First-principles data

| crystal | symmetry | system | theory | remark | result |
|---|---|---|---|---|---|
| NH2 adsorbate on a clean GaAs(110) substrate | - | coverage 0.74 per nm², intact | rev-vdW-DF2//r2SCAN+rVV10 | the same calculation in r2SCAN+rVV10 missed its lab check | adsorption energy E_ads (negative = exothermic) -1.92 eV |
| (0001)-oriented α-quartz (SiO2) with 9.7 × 10¹⁴ geminal surface hydroxyls per cm² | - | etch step (*O)2Si(OH)2 + H3PO4(g) → (*O)Si(OH)2(OPO(OH)2) + *OH (H3PO4 breaking the Si-O back bond), 1.44 nm² cell | r2SCAN+rVV10 | - | zero-point contribution to the activation barrier measured from the adsorbed reactant 0.01 eV; vibrational zero-point correction to the saddle-point energy relative to the infinitely separated reactants 0.06 eV; vibrational zero-point correction to ΔE_ads of the unreacted molecule 0.05 eV; zero-point vibrational energy (ZPVE) contribution to the reaction energy from isolated reactants to product 0.08 eV |
| 2-cation-layer free-standing (0001) slab of hexagonal wurtzite GaN (P63mc) | - | bare, faces named by its polarization as cut | one-shot HSE06 on r2SCAN+rVV10 orbitals and geometries | not checked against measurements; the film left that phase as it relaxed, and what it became depends on the search; the k-mesh can miss a band edge | ionisation potential at the positive polar surface 6.31 eV; ionization potential of the negatively polarized surface 6.31 eV; electron affinity E_vac − EC on the side with positive bound polarization charge 2.46 eV; χ (P⁻ surface) 2.46 eV; theoretical energy gap (counting any surface states) 3.85 eV |
| bare Cu(111) slab | - | RuO4 adsorbed on a full inhibitor layer of pivalic acid (bound by tBuCOOH → C5H9O2* + ½ H2; 3.4 per nm²), less one molecule per cell,, 1.48 nm² cell, gas at 10 Pa | transition-state theory on rev-vdW-DF2//r2SCAN+rVV10 | not checked against measurements; the inhibitors move aside, over an unknown barrier; with estimated vibrations | log10 of the equilibrium fractional coverage by the intact molecule at 250 °C, ignoring reactions 0.0 |
| gas-phase reaction NbF5(OH2) → NbF5 + H2O | - | - | a collision-limit estimate on r2SCAN-D4//PBE0-D3(BJ) | not checked against measurements | log10 of an upper bound on the high-pressure rate constant in s⁻¹ at 200 °C 8.0; log10 of an upper bound on the high-pressure rate constant in s⁻¹ at 300 °C 9.4; log10 of an upper bound on the high-pressure rate constant in s⁻¹ at 400 °C 10.4 |
| the gas-phase ion-pair formation e⁻ + IrMeF2 → IrF2⁻ + CH3⁺ + e⁻ | - | - | ωB97M-V//ωB97X-D3(BJ) | not checked against measurements | thermochemical reaction threshold ΔE(0 K) 9.59 eV |
| diamond-cubic Ge | Fd-3m, cubic | Pb_Ge, neutral | HSE06 hybrid DFT | - | Pb–Ge distance to the 4 nearest Ge neighbors 2.63 Å; spring constant along the Pb–Ge axis for each of the 4 nearest Ge atoms 7.5 eV/Å² |
| B in place of one Ir atom 0.7 Å below the stepped Ir(211) surface | - | B relaxes off the site | RPBE on rescaled rev-vdW-DF2 geometries | the same calculation in rev-vdW-DF2 missed its lab check on pure metals | substitutional incorporation energy (B source: gaseous BH3 minus 3/2 H2, Ir sink: crystalline Ir) -0.22 eV; impurity segregation energy, E(this site) − E(same site type 4.6 Å deep) -0.89 eV |
| cubic BN | - | O_N-O_N complex, in its lowest form at each charge | DD-r2SCAN | not checked against measurements | relaxation volume in charge state 0 4.0 Å³; biaxial strain coefficient of the defect formation energy ((001) plane, tensile positive), lowest value over all orientations, charge state 0 -254 meV/%; largest (most positive or least negative) strain derivative of the formation energy among defect orientations, (001) biaxial tension, q = 0 24 meV/%; rate of change of the formation energy with uniaxial-stress tensile strain along [110], q = 0, lowest value over orientations -309 meV/%; strain derivative of the defect formation energy for uniaxial stress along [110] (tensile strain positive), charge state 0, maximum over defect orientations 53 meV/% |
| an isolated pair of neutral Ba and Lu atoms | - | lowest electronic state found, classical scattering by the repulsive part of the potential, by centre-of-mass energy | scalar-relativistic r2SCAN | not checked against measurements | transport cross section at 100 eV 5.80 Å²; transport cross section at 300 eV 3.69 Å²; transport cross section at 1000 eV 2.09 Å²; transport cross section at 3000 eV 1.18 Å² |
| amorphous Al2O3 surface bearing 7.2 OH groups per nm² | - | bis(ethylbenzene)molybdenum adsorbed on a full inhibitor layer of butylphosphonic acid (bound by BuPO3H2 + OH* → PC4H10O3* + H2O; 5.4 per nm²), less one molecule per cell,, 1.11 nm² cell | r2SCAN+rVV10 | not checked against measurements; crowded by its periodic images; one patch of a glass that a learned potential made; the reference layer relaxed to a lower form; the slab has a lower form | adsorption energy for molecular (undissociated) adsorption, negative if favorable -0.89 eV |
| gas-phase reaction HfI4 + HOSiH2OSiH2OH → Hf(OSiH2OSiH2OH)I3 + HI | - | path: proton relay through the neighboring OH; second reactant: a molecular model of a pair of neighbouring silanols; surface modeled: silica | transition-state theory with Eckart tunneling on r2SCAN-D4//ωB97X-D3(BJ) | not checked against measurements; the direct proton transfer may be lower; overstated, as the saddle lies below the reactants | log10 k_HPL at 100 °C (k in cm³/molecule/s) -13.6; log10 k_HPL at 200 °C (k in cm³/molecule/s) -14.1; log10 k_HPL at 300 °C (k in cm³/molecule/s) -14.5; log10 k_HPL at 400 °C (k in cm³/molecule/s) -14.7 |
| amorphous Zr41Si11N48 with one added Ir atom | - | relaxed from the largest voids, mean over sites | r2SCAN meta-GGA | not checked against measurements; a learned potential made the glass | solution energy relative to bulk Ir -0.19 eV |
| amorphous In-Zn oxide (In:Zn = 1:3) | - | O atom (bonded to 4 Zn; 3.21 Å from the defect) at interstitial H (charge +1; as a hydroxyl; nearest metals Zn at 2.1 Å, Zn at 2.4 Å, In at 2.6 Å, In at 2.7 Å and Zn at 2.7 Å) | r2SCAN meta-GGA | such values missed their lab check; a learned potential made the glass; includes a lasting rearrangement of the glass | ¹⁷O NMR quadrupolar coupling parameter C_Q 4.10 MHz; ηQ 0.47 |
| Ag | Fm-3m | free-standing 0.48 nm diameter [110] nanowire, 3 atoms per repeat, in a competing spin state with moments of up to 0.03 μB that sum to 0.09 μB | r2SCAN meta-GGA | not checked against measurements; another spin state competes | area-normalized axial ballistic conductance of the wire at 300 K 1.30 ×10¹⁵ S/m² |
| SiCl3* dissociation to SiCl2* + Cl* at the (0001) surface of ruthenium | - | - | harmonic transition-state theory on rev-vdW-DF2 | this method missed its lab check on barriers | log10(kf/s⁻¹) at 200 °C 11.6; log10(kf/s⁻¹) at 300 °C 11.9; log10(kf/s⁻¹) at 400 °C 12.0; log10 of the reverse rate constant in s⁻¹ at 300 °C, per site at unit coverages 4.4 |
| amorphous HfO2 surface bearing 6.7 OH groups per nm² | - | reaction OH* + ethanedithiol → C2H5S2* + H2O (ethanedithiol = 1,2-ethanedithiol), 1.19 nm² cell, gas at 10 Pa | transition-state theory on HSE06-D3(BJ)//r2SCAN+rVV10 | r2SCAN+rVV10 missed its lab check on sticking probabilities; a lower path may exist; one patch of a glass that a learned potential made; the product isn't quite the equation's | common logarithm of the net per-site reaction rate in s⁻¹ at 150 °C, competition from other reactions ignored 4.3; common logarithm of the net per-site reaction rate in s⁻¹ at 250 °C, competition from other reactions ignored 4.4; common logarithm of the net per-site reaction rate in s⁻¹ at 350 °C, competition from other reactions ignored 4.2; common logarithm of the net per-site reaction rate in s⁻¹ at 450 °C, competition from other reactions ignored 4.0 |
| the aqueous conversion of [Zn(C6H5O7)(OH)(H2O)]²⁻ (trigonal bipyramidal, singlet, ligand bound by 1 alcohol OH and 2 carboxyl O, protonated at coordinated alcohol O) to [Zn(C6H5O7)(OH)]²⁻ (tetrahedral, singlet, ligand bound by 1 alcohol OH and 2 carboxyl O, protonated at coordinated alcohol O) | - | balanced by liquid water; ligand, in any protonation state: citrate | ωB97M-V/SMD//B3LYP-D4 with 12 explicit outer waters and a learned potential's vibrations | not checked against measurements; unsure by about 10 kJ/mol | ΔG°(25 °C) 21.0 kJ mol⁻¹ |
| polar orthorhombic (Pca21) ZrO2 with N on 1.56% of the anion sites and F on 1.56% of the anion sites | - | stress-free, Zr32O62NF cell | r2SCAN+rVV10 | - | F effective coordination number 3.0; mean bond length around F 2.256 Å |
| zinc-blende Si0.5Ge0.5 | F-43m, cubic | P_Ge-P_Si complex, an ordered alloy, in its lowest form at each charge | HSE06 hybrid DFT | not checked against measurements | defect relaxation volume in charge state +1 at EF = E_VBM -3.3 Å³; V_rel (q = +1, EF = CBM) -6.1 Å³; linear strain dependence of the formation energy under in-plane biaxial tension on (001), defect charge +1, Fermi level pinned at the valence band edge 23 meV/%; lowest slope of formation energy vs. tensile strain among defect orientations, uniaxial stress along [110], charge +1, Fermi level at the valence band maximum -26 meV/%; max. dE_f/dε over orientations (uniaxial stress ∥ [110], tensile ε > 0, q = +1, EF = E_VBM) 48 meV/% |
| Si3N4 | P63/m, hexagonal | β-Si3N4-type structure, in uniaxial strain normal to (10-10), lateral lattice held | r2SCAN meta-GGA | - | frequency of the softest non-translational phonon mode in a small supercell under 18% tensile strain (negative values denote imaginary modes) 5.05 THz |
| wurtzite GaN alloyed with Y at 16.7% of the cation sites | - | (0001) film at +1% biaxial strain, one quasi-random Ga40Y8N48 cell, lowest unconstrained path found for polarization reversal in 48 formula units | DFT-LDA | not checked against measurements | ferroelectric switching barrier 86.9 meV per formula unit |
| AlAs | F-43m, cubic | in tension along [110], other stresses relaxed | r2SCAN meta-GGA | - | energy relative to the unstrained structure at 28.1% tensile strain 382.9 meV per atom; energy relative to the unstrained structure at 28.7% tensile strain 394.5 meV per atom; energy relative to the unstrained structure at 29.4% tensile strain 405.7 meV per atom; energy relative to the unstrained structure at 30% tensile strain 417.0 meV per atom; energy relative to the unstrained structure at 31.2% tensile strain 438.7 meV per atom |
| 3C-SiC | F-43m, cubic | Al_Si, charge -1, no free-carrier scattering, 1e20 defects/cm³ | HSE06 (partly with r2SCAN force constants) + T-matrix and Boltzmann transport | the same calculation in r2SCAN missed its lab check on dopants that give free carriers; the defect's scattering is probably a little low | kL (T = 300 K, boundary scattering length 20 nm) 37.1 W/m·K; kL (T = 300 K, boundary scattering length 100 nm) 106 W/m·K; kL (T = 300 K, boundary scattering length 1000 nm) 249 W/m·K |